DFT-r2SCAN predicts that Pa$_{3}$ThK$_{4}$O$_{12}$ (space group Im$\bar{3}$m, no. 229) has a distance between the nearest protactinium and oxygen atoms of 2.12 Å, a distance between the nearest thorium and oxygen atoms of 2.28 Å and a distance between the nearest potassium and oxygen atoms of 3.10 Å.

r²SCAN+rVV10 gives C12H15N5O5 (space group P-1) a distance between the nearest hydrogen and nitrogen atoms of 1.01 Å, a distance between the nearest carbon and hydrogen atoms of 1.08 Å, a distance between the nearest carbon and oxygen atoms of 1.22 Å, a distance between the nearest oxygen and nitrogen atoms of 1.24 Å and a distance between the nearest carbon and nitrogen atoms of 1.35 Å.

DFT-r2SCAN predicts that Ga$_{4}$Ir$_{5}$V (space group P4/mmm, no. 123) has a distance between the nearest iridium and gallium atoms of 2.62 Å and a distance between the nearest vanadium and iridium atoms of 2.68 Å.

r²SCAN+rVV10 gives MgSeO$_{3}$·6H$_{2}$O (space group R3, no. 146) a distance between the nearest hydrogen and oxygen atoms of 0.98 Å, a distance between the nearest selenium and oxygen atoms of 1.71 Å and a distance between the nearest magnesium and oxygen atoms of 2.05 Å.

DFT-r2SCAN gives PtFe$_{8}$Nb$_{3}$ (space group P3m1, no. 156) a nearest-neighbour spacing d(Fe–Fe) of 2.39 Å, a distance between the nearest niobium and iron atoms of 2.75 Å and a distance between the nearest iron and platinum atoms of 2.78 Å.

r²SCAN+rVV10 gives TcPdI$_{6}$ (space group C2/m, no. 12) a distance between the nearest palladium and iodine atoms of 2.64 Å and a distance between the nearest technetium and iodine atoms of 2.70 Å.

DFT-r2SCAN gives ZrAg$_{2}$SeS$_{2}$ (space group C2/m, no. 12) a distance between the nearest zirconium and sulfur atoms of 2.43 Å, a distance between the nearest silver and sulfur atoms of 2.48 Å and a distance between the nearest silver and selenium atoms of 2.57 Å.

r²SCAN+rVV10 predicts that CdPmCsTe$_{3}$ (space group Cmcm, no. 63) has a distance between the nearest cadmium and tellurium atoms of 2.80 Å, a distance between the nearest promethium and tellurium atoms of 3.18 Å and a distance between the nearest cesium and tellurium atoms of 3.81 Å.

DFT-r2SCAN gives AlHfRu$_{2}$ (space group P4/mmm, no. 123) a distance between the nearest ruthenium and aluminum atoms of 2.65 Å and a distance between the nearest ruthenium and hafnium atoms of 2.75 Å.

DFT-r2SCAN gives MnCrV$_{2}$ (space group P4/mmm, no. 123) a distance between the nearest vanadium and chromium atoms of 2.54 Å and a distance between the nearest vanadium and manganese atoms of 2.55 Å.

DFT-r2SCAN gives MnAg$_{2}$BaS$_{4}$ (space group I222, no. 23) a distance between the nearest manganese and sulfur atoms of 2.26 Å, a distance between the nearest silver and sulfur atoms of 2.48 Å and a distance between the nearest barium and sulfur atoms of 3.25 Å.

DFT-r2SCAN predicts that PdSb$_{2}$O$_{4}$ (space group P4/ncc, no. 130) has a distance between the nearest antimony and oxygen atoms of 2.01 Å and a distance between the nearest palladium and oxygen atoms of 2.03 Å.

r²SCAN+U gives Mn$_{3}$O$_{4}$ (space group C2/m, no. 12) a distance between the nearest manganese and oxygen atoms of 1.88 Å.

DFT-r2SCAN gives Ga$_{7}$Ca (space group C2/m, no. 12) a nearest-neighbour spacing d(Ga–Ga) of 2.63 Å and a distance between the nearest calcium and gallium atoms of 3.12 Å.

r²SCAN+rVV10 gives VNaCsTe$_{3}$ (space group Cmcm, no. 63) a distance between the nearest vanadium and tellurium atoms of 2.48 Å, a distance between the nearest sodium and tellurium atoms of 3.00 Å and a distance between the nearest cesium and tellurium atoms of 3.81 Å.

DFT-r2SCAN gives RbGaH$_{2}$P$_{2}$O$_{6}$ (space group P6$_{3}$mc, no. 186) a distance between the nearest hydrogen and phosphorus atoms of 1.39 Å, a distance between the nearest phosphorus and oxygen atoms of 1.52 Å, a distance between the nearest gallium and oxygen atoms of 1.97 Å and a distance between the nearest rubidium and oxygen atoms of 3.02 Å.

DFT-r2SCAN gives AlBiPb$_{2}$S$_{5}$ (space group Cmc2$_{1}$, no. 36) a distance between the nearest aluminum and sulfur atoms of 2.22 Å, a distance between the nearest bismuth and sulfur atoms of 2.66 Å and a distance between the nearest lead and sulfur atoms of 2.85 Å.

DFT-r2SCAN gives V$_{3}$Ta$_{3}$B$_{4}$ (space group Amm2, no. 38) a nearest-neighbour spacing d(B–B) of 1.80 Å, a distance between the nearest vanadium and boron atoms of 2.34 Å and a distance between the nearest tantalum and boron atoms of 2.39 Å.

DFT-r2SCAN predicts that IrAg$_{2}$F$_{7}$ (space group C2/c, no. 15) has a distance between the nearest iridium and fluorine atoms of 1.93 Å and a distance between the nearest silver and fluorine atoms of 2.38 Å.

DFT-r2SCAN predicts that BaRu2Sn2B (space group P4/mmm) has a distance between the nearest ruthenium and boron atoms of 2.15 Å, a distance between the nearest ruthenium and tin atoms of 2.70 Å and a distance between the nearest barium and boron atoms of 3.34 Å.

DFT-r2SCAN predicts that MnCu5Au6 (space group P2/m) has a distance between the nearest copper and gold atoms of 2.68 Å and a distance between the nearest manganese and gold atoms of 2.72 Å.

r²SCAN+rVV10 predicts that Tm$_{2}$NdRb$_{3}$Te$_{6}$ (space group C2/m, no. 12) has a distance between the nearest thulium and tellurium atoms of 3.07 Å, a distance between the nearest neodymium and tellurium atoms of 3.17 Å and a distance between the nearest rubidium and tellurium atoms of 3.56 Å.

DFT-r2SCAN predicts that Zn5Ga12Al2 (space group C2/m) has a distance between the nearest zinc and gallium atoms of 2.41 Å, a nearest-neighbour spacing d(Ga–Ga) of 2.57 Å and a distance between the nearest gallium and aluminum atoms of 2.60 Å.

DFT-r2SCAN gives Ga$_{7}$Ba$_{8}$ (space group P2$_{1}$3, no. 198) a nearest-neighbour spacing d(Ga–Ga) of 2.62 Å and a distance between the nearest barium and gallium atoms of 3.40 Å.

r²SCAN+U gives Mn$_{3}$TeO$_{8}$ (space group Cmc2$_{1}$, no. 36) a distance between the nearest manganese and oxygen atoms of 1.88 Å and a distance between the nearest tellurium and oxygen atoms of 1.91 Å.

DFT-r2SCAN gives Ni$_{2}$WTi$_{3}$ (space group P4/mmm, no. 123) a distance between the nearest titanium and nickel atoms of 2.58 Å and a distance between the nearest titanium and tungsten atoms of 2.68 Å.

DFT-r2SCAN gives Zn$_{3}$CuSc (space group P2$_{1}$/m, no. 11) a nearest-neighbour spacing d(Zn–Zn) of 2.46 Å, a distance between the nearest copper and zinc atoms of 2.48 Å and a distance between the nearest scandium and zinc atoms of 2.81 Å.

DFT-r2SCAN gives CuZnIn2 (space group Amm2) a distance between the nearest copper and zinc atoms of 2.50 Å, a distance between the nearest copper and indium atoms of 2.70 Å and a distance between the nearest zinc and indium atoms of 2.74 Å.

DFT-r2SCAN gives Pt$_{3}$Mn$_{2}$Sr (space group P6/mmm, no. 191) a distance between the nearest manganese and platinum atoms of 2.62 Å and a distance between the nearest strontium and manganese atoms of 3.25 Å.

DFT-r2SCAN gives Sr2LuOsO6 (space group P21/c) a distance between the nearest osmium and oxygen atoms of 1.96 Å, a distance between the nearest lutetium and oxygen atoms of 2.17 Å and a distance between the nearest strontium and oxygen atoms of 2.55 Å.

DFT-r2SCAN gives AlCu$_{2}$Ba (space group R$\bar{3}$m, no. 166) a distance between the nearest copper and aluminum atoms of 2.50 Å and a distance between the nearest barium and copper atoms of 3.16 Å.

DFT-r2SCAN gives Y2SiP (space group Cmcm) a nearest-neighbour spacing d(Si–Si) of 2.53 Å and a distance between the nearest yttrium and phosphorus atoms of 2.70 Å.